Computed values

| Compound | Case | Theory | q$_{Bader}$(Nb) [e] | Nearest-neighbour Nb–S distance [Å] | Nearest-neighbour Nb–Ti distance [Å] |
|---|---|---|---|---|---|
| one Nb atom on free-standing monolayer 1T-TiS2 with one S vacancy in the upper face | where it lands from below | r2SCAN+rVV10 | 0.99 | 2.30 | 2.84 |